Computed values

With HSE06-D3(BJ)//r2SCAN+rVV10, we obtain for the etch step (*Ge)GeCl3 + HCl(g) → *GeH + GeCl4(g) (HCl breaking the last Ge-Ge back bond; once the site has reacted with 2 Cl2) on Si0.5Ge0.5(100)-(2×1), with one Cl on each dimer atom (at the Ge that starts bonded to Cl at 2.17, Cl at 2.17, Cl at 2.18 and Ge at 2.57 Å, whose 2.57 Å bond breaks, 1.22 nm² cell) (remark: includes the strain of a crowded layer; its k-points omit Γ, so the gap may be too wide; one random arrangement of the alloy) a computed gap of the thin slab with its surface states (before the step) of 2.01 eV, a highest occupied level of the slab (before the step, relative to vacuum) of -6.87 eV and a lowest unoccupied level of the slab (before the step, relative to vacuum) of -4.85 eV.
Calculations on the etch step (*N)2(*NH)SiH + HCl(g) → (*N)2(*NH)SiCl + H2(g) (HCl replacing H) on β-Si3N4 (0001) slab, Si-H coverage 6.0 nm⁻² and NH coverage 6.0 nm⁻² (in-plane cell area of 1.50 nm²) with HSE06-D3(BJ)//r2SCAN+rVV10 yield a computed gap of the thin slab with its surface states (before the step) of 4.92 eV, a highest occupied level of the slab (before the step, relative to vacuum) of -5.74 eV, a lowest unoccupied level of the slab (before the step, relative to vacuum) of -0.82 eV, a computed gap of the thin slab with its surface states (at the transition state) of 4.93 eV, a computed gap of the thin slab with its surface states (after the step, with any gaseous product gone) of 4.95 eV and a highest occupied level of the slab (after the step, with any gaseous product gone, relative to vacuum) of -5.94 eV.
Calculations on the etch step (*Si)2(*SiF)SiF → the surface without it + SiF2(g) (SiF2 leaving, with its neighbour's F; biaxially strained by -2%) on Si(100)-(2×1):F with one F per dimer atom (in-plane cell area of 1.14 nm²) with HSE06-D3(BJ)//r2SCAN+rVV10 (remark: its k-points omit Γ, so the gap may be too wide) yield a computed gap of the thin slab with its surface states (before the step) of 1.87 eV, a highest occupied level of the slab (before the step, relative to vacuum) of -6.96 eV and a lowest unoccupied level of the slab (before the step, relative to vacuum) of -5.09 eV.
With HSE06-D3(BJ)//r2SCAN+rVV10, we obtain for the etch step (*O)3Si(OCH3) + HF(g) + HF(g) → (*O)3SiF + CH3OH(g) + HF(g) (HF replacing OCH3, with a second HF as the proton's relay) on low-cristobalite SiO2(101) with 4.9 OCH3 per square nanometre (in-plane cell area of 1.63 nm²) a computed gap of the thin slab with its surface states (before the step) of 6.95 eV, a highest occupied level of the slab (before the step, relative to vacuum) of -7.59 eV, a lowest unoccupied level of the slab (before the step, relative to vacuum) of -0.64 eV, a computed gap of the thin slab with its surface states (after the step, with any gaseous product gone) of 7.07 eV, a highest occupied level of the slab (after the step, with any gaseous product gone, relative to vacuum) of -7.67 eV and a lowest unoccupied level of the slab (after the step, with any gaseous product gone, relative to vacuum) of -0.60 eV.
With HSE06-D3(BJ)//r2SCAN+rVV10, we obtain for the etch step (*Ge)(*GeH)2GeH + N2O(g) → (*GeH)2GeH-O-*Ge + N2(g) (N2O inserting O into the Ge-Ge back bond) on H-covered Ge(110) with one adatom bound to each topmost Ge (in-plane cell area of 1.36 nm²) (remark: its k-points omit Γ, so the gap may be too wide) a computed gap of the thin slab with its surface states (before the step) of 2.47 eV, a highest occupied level of the slab (before the step, relative to vacuum) of -5.15 eV, a lowest unoccupied level of the slab (before the step, relative to vacuum) of -2.68 eV, a computed gap of the thin slab with its surface states (at the transition state) of 0.87 eV, a computed gap of the thin slab with its surface states (after the step, with any gaseous product gone) of 2.51 eV and a highest occupied level of the slab (after the step, with any gaseous product gone, relative to vacuum) of -5.16 eV.